4H-SiC, Ca atom occupying a Si lattice site, 4H polytype, quasi-cubic (k) Si site, charge +1, 3 unpaired electrons, no free-carrier scattering, 1e20 defects/cm³, averaged over directions by HSE06 (partly with r2SCAN force constants) + T-matrix and Boltzmann transport (remark: the same calculation in r2SCAN missed its lab check on dopants that give free carriers; the defect's scattering is probably a little low; leaves out scattering by the defect's spin or reorientation; from a small supercell, whose images affect the defect strongly) => LTC at room temperature with the defect modelled solely by changes in interatomic force constants 166 W m⁻¹ K⁻¹